{"compound": "Cd6Sn2S4TeSe3", "space_group": "Fmm2, orthorhombic", "method": "DFT (r2SCAN)", "density [g/cm³]": 6.270, "mean distance to the nearest neighbour [Å]": 2.777, "lattice constant a [Å]": 8.078, "lattice constant b [Å]": 11.42, "lattice constant c [Å]": 16.13, "mean distance from Se to its 6 nearest neighbours [Å]": 2.875}